formula & case & functional & Hirshfeld spin population on the phenoxo ligand \\
\hline
gaseous SnMe3(OPh)⁺ & doublet, cation of: trimethyl(phenoxo)tin & ωB97X-D3(BJ) & 0.99 \\